reaction Ru(C2H5)Cp(CO)2* → Ru(C2H5)(CO)2* + (Cp)* on Ru(0001) precovered with 3.1 C2H5 per nm², slab area 1.59 × 10⁻¹⁴ cm² per cell / r2SCAN+rVV10//rev-vdW-DF2 (remark: the same calculation in rev-vdW-DF2 missed its lab check on clean surfaces' barriers; the barrier may be too high, as the path starts above the reactants' lowest state; the path may rise further; only an estimate, as no saddle converged) / reaction barrier measured from the adsorbed reactant 0.84 eV
shorted ferroelectric capacitor of (001)-oriented Hf0.5Zr0.5O2 (space group Pca2_1) with SrO-terminated SrVO3(001) electrodes, 8 cation planes thick, ordered alloy, cubic perovskite SrVO3 strained to fit the film, abrupt single-domain model, polarization counted from cubic fluorite / RPBE on r2SCAN+rVV10 geometries (remark: the same calculation in HSE06 missed its lab check; the electrode is strained by up to 6.8%; sensitive to spin) / n-type SBH (polarization away from the interface) 1.36 eV / conduction-band offset from the electrode Fermi level (P toward the interface) 2.11 eV / Schottky barrier for holes ΦBp (P away from the contact) 2.80 eV / p-type SBH (polarization into the interface) 2.05 eV
otherwise bare GaN(10-10), reaction N2H4(g) + H* → N2H3* + H2(g) (exchange with a surface group; the molecule's H atom bonds to the surface group's H atom, and the rest of the molecule stays on the surface) at a surface Ga atom, slab model with a 1.32 nm² lateral cell / transition-state theory on rev-vdW-DF2//r2SCAN+rVV10 (remark: not checked against measurements) / log10 of the gas-surface reaction rate in s⁻¹ per free site at a reactant gas pressure of 1 Torr and 700 °C 2.0 / log10 of the gas-surface reaction rate in s⁻¹ per free site at a reactant gas pressure of 1 Torr and 900 °C 2.0 / log10 of the gas-surface reaction rate in s⁻¹ per free site at a reactant gas pressure of 1 Torr and 1100 °C 1.9 / log₁₀ of the first-order rate constant for reaction from the adsorbed state, in s⁻¹, at 700 °C 4.3 / log₁₀ of the first-order rate constant for reaction from the adsorbed state, in s⁻¹, at 900 °C 5.9 / log₁₀ of the first-order rate constant for reaction from the adsorbed state, in s⁻¹, at 1100 °C 7.0
(101) surface of α-cristobalite SiO2 with 4.9 Q³ silanols per nm², reaction O-Si(OEt)3* + OH → O-Si(OEt)2(OCHMe)* + H2O (hydrogen abstraction by a radical; following O-H* + Si(OEt)4 → O-Si(OEt)3* + EtOH; the grafted Si is bonded to one O of the surface), simulation box cross-sectional area: 1.63 nm2 / HSE06-D3(BJ)//r2SCAN+rVV10 with a ωB97M-V cluster correction (remark: not checked against measurements) / ΔE_rxn (separated reactants → separated products) -0.85 eV / reaction energy ΔEr before product desorption, referenced to the separated reactants -1.49 eV / gaseous product desorption energy 0.64 eV
unfunctionalized ZrN(100), ordered monolayer of the phosphonic acid C8H19O3P (R-PO(OH)2 → RPO3H* + ½ H2, R = octyl) / rev-vdW-DF2 (remark: not checked against measurements; a small difference, which magnifies errors) / incremental reaction energy per added molecule (3.18 → 3.82 nm⁻², negative if exothermic) -4.3 eV / incremental reaction energy per added molecule (3.82 → 4.77 nm⁻², negative if exothermic) -4.5 eV
zero-bias MIM junction of FE HfO2(001) (Pca2_1) with W(110) on both sides, 8 cation planes thick, bcc W strained to fit the film, abrupt single-domain model, polarization counted from cubic fluorite, with 1/2 O added and 1/2 H added for each outermost cation at its top interface, polarized toward the top interface, planes counted from the interface that the polarization points away from / r2SCAN+rVV10 (remark: not checked against measurements) / local cation–anion polar displacement normal to the interface at cation plane 8 0.31 angstrom
Pt [Fm-3m], In migration by the vacancy mechanism, path: the lowest for long-range travel, on Pt's site, paired with a vacancy of Pt / RPBE (remark: the same calculation in PBEsol missed its lab check) / lowest principal component of the activation elastic dipole tensor, transition state minus the orientation average of the ground state (positive if the crystal expands) -0.9 eV / middle principal value of the elastic dipole difference between the transition state and the orientational average of the ground state, positive for expansion 3.2 eV / highest principal value of the activation elastic dipole tensor (saddle point minus orientation-averaged ground state, positive for expansion) 9.7 eV
amorphous-phase Ga2O3, H atom (neighbours Ga at 1.55 Å (which has 3 O), Ga at 1.93 Å (4 O); nearest O at 2.42 and 2.47 Å) at an O vacancy with one H 2.9 Å away (charge -1; as H on metal; the missing O was bonded to 3 Ga; the metals nearest to the vacant site are Ga at 1.3 Å, Ga at 1.6 Å, Ga at 2.6 Å, Ga at 3.5 Å and Ga at 3.5 Å) / HSE06 on r2SCAN geometries (remark: such values missed their lab check, which had only other elements; a learned potential made the glass; metals trap two of the electrons) / electric quadrupole coupling constant C_Q of the ²H nucleus 0.103 MHz / EFG tensor asymmetry 0.03
Cl-exchanged hydroxylated monoclinic HfO2(-111) slab with 2.3 terminal and 2.3 bridging OH nm⁻² and 0.8 Cl nm⁻² in place of OH, recoil ejection of Hf from the surface, single MD trajectory, 23.75 eV outward normal recoil of Hf (6 Hf-O, 1 Hf-Cl surface bonds, depth 1.91 Å below the top atom), cell area 1.31 nm², 0 K / r2SCAN molecular dynamics / HfClO(OH) desorption angle, measured from the normal as it comes clear 35 deg / translational kinetic energy of HfClO(OH) parallel to the surface at the moment of escape 0.99 eV / rotational and vibrational kinetic energy of HfClO(OH) on leaving the surface 2.95 eV / instantaneous kinetic energy of the substrate atoms as the HfClO(OH) breaks clear 3.89 eV / largest slab-atom displacement at the moment the ejected HfClO(OH) comes clear 0.83 angstrom
bare Mo(110) surface, O atom (bonded to C, and to 2 Mo of the surface; one of 2 alike) of intact adsorbed Co(CO)3(NO), areal coverage of 0.89 per square nanometer / RPBE ΔSCF on r2SCAN+rVV10 geometries (remark: not checked against measurements) / ΔBE(O 1s) vs. O bonded to C in Co(CO)3(NO)(g) (adsorbate-free surface work function Φ added) -4.05 eV
Mo-N bond breaking at the oxidized surface of molybdenum nitride (modeled by the cluster MoO2(OH)-NHMoO2OH) by an aqueous F⁻ etchant, 1 M etchant, 3 more waters treated explicitly, bond from the metal to the incoming group forms first / LC-ωPBE-D3(BJ)/SMD//B3LYP-D4 (remark: this method missed its lab check; the change with temperature is unreliable; the metal has fewer neighbors than in many solids, so may react far more easily than its film; the metal may hold too few waters; ωB97M-V's barriers on metals are below measured ones; forms with a further bridge, which can be much lower, were left out) / base-10 logarithm of the per-bond Eyring rate in s⁻¹ at 80 °C and an etchant concentration of 1 mol L⁻¹ 9.2
elementary step RhCl(PF3)2* → RhCl(PF3)* + PF3* on Rh(211) at an Si precoverage of 4.5 nm⁻², slab area 1.78 × 10⁻¹⁴ cm² per cell / optB88-vdW//rev-vdW-DF2 (remark: the same calculation in rev-vdW-DF2 missed its lab check on clean surfaces' barriers; a bond is so stretched that an adsorbate may be little more than its pieces; it may split as it lands; no saddle, as the path falls straight to the products; further bonds break past the saddle) / energy barrier of the proposed pathway from the adsorbed reactant 0.03 eV